DFT results

At the r²SCAN level, Be<sub>12</sub>Nb (#63) shows a D<sub>calc</sub> of 2.97 g/cc, an energy relative to competing phases of -7 meV atom⁻¹, an E<sub>coh</sub> of 4.16 eV atom⁻¹ and a total DOS at the Fermi energy of 0.14 per eV per atom. When Be12Nb (tetragonal, I4/mmm) is measured, the density is 2.91 g/cm³ (theoretical density).
According to r2SCAN+U, TiNi<sub>2</sub>BaO<sub>6</sub> (#12) has a D<sub>calc</sub> of 5.69 g/cc, an energy relative to competing phases of 33 meV atom⁻¹ and a total DOS at the Fermi energy of 0.05 per eV per atom.
According to r2SCAN+U, FeCu<sub>2</sub>F<sub>6</sub> (#14) has a D<sub>calc</sub> of 4.68 g/cc and an energy relative to competing phases of 16 meV atom⁻¹.
According to r²SCAN, PtSr<sub>3</sub>Te<sub>4</sub> (#129) has a D<sub>calc</sub> of 5.81 g/cc, an energy relative to competing phases of 122 meV atom⁻¹, an E<sub>coh</sub> of 4.02 eV atom⁻¹ and a total DOS at the Fermi energy of 0.18 per eV per atom.
At the r²SCAN level, Ti2B (I4/mcm) shows a D<sub>calc</sub> of 4.67 g/cc, an energy relative to competing phases of 167 meV atom⁻¹, an E<sub>coh</sub> of 5.61 eV atom⁻¹ and a total DOS at the Fermi energy of 0.91 per eV per atom.
At the r2SCAN+U level, rubidium ferrite (#138) shows a D<sub>calc</sub> of 3.89 g/cc and an energy relative to competing phases of 96 meV atom⁻¹.
At the r2SCAN+rVV10 level, AlNi<sub>4</sub>PSe<sub>4</sub> (#156) shows a D<sub>calc</sub> of 5.77 g/cc, an energy relative to competing phases of 72 meV atom⁻¹ and an E<sub>coh</sub> of 4.28 eV atom⁻¹.
According to r²SCAN, TlGeSe<sub>3</sub> (#2) has a D<sub>calc</sub> of 5.66 g/cc, an energy relative to competing phases of 49 meV atom⁻¹ and an E<sub>coh</sub> of 3.04 eV atom⁻¹.
According to r²SCAN, In<sub>2</sub>MgCaO<sub>5</sub> (#63) has a D<sub>calc</sub> of 5.74 g/cc and an E<sub>coh</sub> of 4.92 eV atom⁻¹.
At the r²SCAN level, Nd2PdPb (Pnma) shows a D<sub>calc</sub> of 8.86 g/cc, an energy relative to competing phases of 53 meV atom⁻¹ and a total DOS at the Fermi energy of 0.60 per eV per atom.
At the r²SCAN level, Sc4FeSi (I422) shows a D<sub>calc</sub> of 3.63 g/cc, an energy relative to competing phases of 103 meV atom⁻¹, an E<sub>coh</sub> of 4.54 eV atom⁻¹ and a total DOS at the Fermi energy of 0.80 per eV per atom.
According to r²SCAN, Ga<sub>3</sub>Ca<sub>3</sub>As<sub>4</sub> (#12) has a D<sub>calc</sub> of 4.07 g/cc, an energy relative to competing phases of 84 meV atom⁻¹ and an E<sub>coh</sub> of 3.49 eV atom⁻¹.
At the r2SCAN+rVV10 level, GeSb2O7 (P-4m2) shows a D<sub>calc</sub> of 6.23 g/cc, an energy relative to competing phases of 284 meV atom⁻¹ and an E<sub>coh</sub> of 4.29 eV atom⁻¹.
At the r2SCAN+U level, MnFeF5 (C2/c) shows a D<sub>calc</sub> of 3.71 g/cc and an energy relative to competing phases of 30 meV atom⁻¹.
At the r²SCAN level, Co<sub>2</sub>Mn<sub>3</sub>Ge<sub>5</sub> (#12) shows a D<sub>calc</sub> of 7.44 g/cc, an energy relative to competing phases of 102 meV atom⁻¹, an E<sub>coh</sub> of 3.93 eV atom⁻¹ and a total DOS at the Fermi energy of 0.47 per eV per atom.
According to r²SCAN, Ti<sub>2</sub>ZnY<sub>2</sub>S<sub>7</sub> (#12) has a D<sub>calc</sub> of 4.08 g/cc and an E<sub>coh</sub> of 5.05 eV atom⁻¹.